{"compound": "Ti(CH3CH(CH2)CH3)I3 on Al-terminated Al3Ti(110)", "method": "rev-vdW-DF2", "remark": "this method missed its lab check", "E_f (vs. Ti(s), CH4(g), HI(g), H2(g)) [eV]": -3.11}